DFT results

Ag4Tl4S6TeSe [P1] by HSE06 => theoretical VBM–CBM gap 0.27 eV
RbPbCl3 [R-3] by HSE06 => theoretical VBM–CBM gap 4.65 eV